compound & system & theory & reaction barrier measured from the adsorbed reactant [eV] & activation barrier for the back reaction starting from separately adsorbed products [eV] & apparent activation barrier, referenced to the gas-phase reactant [eV] & ΔΔE_TS (covered − clean, each vs. gas phase) [eV] \\
\hline
elementary step NH3* → NH2* + H* on CH2CHCH2-covered Rh(111) with 3.0 preadsorbed CH2CHCH2 per nm² & 1.01 nm² cell & RPBE//rev-vdW-DF2 & 1.34 & 1.11 & 1.30 & 0.37 \\